DFT results

Crystal & Case & Functional & Remark & Result \\
\hline
Si(100)-(2×1), with one Cl on each dimer atom & surface Si atom (bonded to 2 Si, and to 2 O of the adsorbate; 1.1 Å below the adsorbate-free surface's top heavy atom) beside intact adsorbed RuO4, coverage 0.85 per nm² & r2SCAN on r2SCAN+rVV10 geometries & at best metastable, as a reacted form is lower; a bond of the surface opens & Si Bader charge (ground state) 1.66 e; atoms-in-molecules (AIM) charge on Si with the core vacancy present and its charge counted 0.92 e \\
bare (010) surface of NiSi (space group Pnma, b < a and b < c) & surface Si atom (bonded to H, 4 Ni and Si; 0.1 Å above the adsorbate-free surface's top heavy atom; one of 2 alike) beside reacted AlH3(NMe3) (split into C3H11AlN (on Ni and Si) and H (on Si)), 0.89 nm⁻² coverage & r2SCAN on r2SCAN+rVV10 geometries & the thin slab distorts; the surface is metastable, as it has a lower form; other products may be lower & Si Bader charge (ground state) 0.91 e; atoms-in-molecules (AIM) charge on Si with the core vacancy present and its charge counted -0.01 e; spread of the Si 2p3/2 initial-state shifts across like atoms (highest minus lowest) 0.24 eV \\